DFT results

a free-standing (010) film of 6 cation layers cut from monoclinic (P21/c) ZrO2, with 1 × (3 O replaced by 2 N) on each face per 27 Å² cell by r2SCAN+rVV10 (remark: not checked against measurements) => average nearest-neighbour bond length in cation plane 1 counted inwards from the surface (mean of upper and lower faces) 2.071 Å, average nearest-neighbour bond length in cation plane 2 counted inwards from the surface (mean of upper and lower faces) 2.149 Å, average nearest-neighbour bond length in cation plane 3 counted inwards from the surface (mean of upper and lower faces) 2.144 Å
a free-standing (011) film of 8 cation layers cut from monoclinic (P21/c) Hf0.5Zr0.5O2, Hf and Zr in alternate planes, at -3% biaxial strain, bare by r2SCAN+rVV10 (remark: not checked against measurements) => average bond length in cation layer 1 from the surface with the higher vacuum level 2.060 Å, average bond length in cation layer 2 from the surface with the higher vacuum level 2.103 Å, average bond length in cation layer 3 from the surface with the higher vacuum level 2.122 Å, average bond length in cation layer 4 from the surface with the higher vacuum level 2.118 Å, average bond length in cation layer 5 from the surface with the higher vacuum level 2.118 Å, average bond length in cation layer 6 from the surface with the higher vacuum level 2.122 Å